{"formula": "α-Al2O3", "sg": "R-3c", "case": "Mg on Al's site next to a vacancy of Al, in its lowest form at each charge", "xc": "HSE06", "remark": "the pair may not be bound; the supercell may bias an open shell's anisotropy; not checked against measurements", "ε(-2/-3) − E_VBM at ΔV/V = -1.5% (hydrostatic) [eV]": 1.882, "ε(-2/-3) − E_VBM at ΔV/V = +1.5% (hydrostatic) [eV]": 1.824, "CTL (-2/-3) referenced to the valence band edge, -2% in-plane biaxial strain on (001) [eV]": 1.859, "thermodynamic transition level (-2/-3) relative to the valence band maximum, uniaxial stress along [100] giving -1% strain, energetically preferred orientation [eV]": 1.850, "thermodynamic transition level (-2/-3) relative to the valence band maximum, uniaxial stress along [100] giving +1% strain, energetically preferred orientation [eV]": 1.826}
{"formula": "Ni2Al3", "sg": "P-3m1, No. 164", "case": "Ca incorporated on the Al sublattice, most stable of the symmetry-inequivalent sites", "xc": "optB86b-vdW on r2SCAN geometries", "remark": "not checked against measurements", "defect formation energy of dissolved Ca, chemical potentials fixed by bulk Ca and bulk Al [eV]": 2.23}